DFT results

When the AbBcA BaCcB → AbBcA CbAaC slide of an α-In₂Se₃-type In₂S₃ bilayer, upper layer fourfold side up, lower fourfold side down (compressed along the stacking direction at 8 GPa, stacking written bottom first, anions in caps) is calculated with r²SCAN+rVV10 (remark: not checked against measurements), the unsigned potential step across a free-standing α-In₂Se₃-type In₂S₃ layer on this lattice is 1.64 V.